r²SCAN run on Ba2CdS3 (Immm) (remark: doubtful) finished: reciprocal of the direction-averaged inverse hole effective mass = 0.896 m₀